Simulation summary

SrAgCrTe3 (space group P2_1/m), (010)-oriented surface, slab thickness = 8.4 Å by PBEsol+U (remark: doubtful: it includes the strain energy of another functional's geometry) → surface energy per unit area 0.6 J m-2
Nb3B4 (space group Immm), (010) surface, 8.2 Å film by BEEF-vdW (remark: doubtful: it includes the strain energy of another functional's geometry) → surface energy per unit area 3.8 J m-2